Simulation summary

| Formula | System | Functional | Remark | Energy relative to its polar form at 2 V/nm [meV per 10-atom cell] |
|---|---|---|---|---|
| CuInP2S6-type monolayer of CuInP2Se6 at the transition state of uniform reversal with its dipole like the polar form's | the polar form is taken with its dipole pointing up, in an applied vertical field D/ε0, positive upward, atoms held fixed | DFT-LDA | not checked against measurements | 64.43 |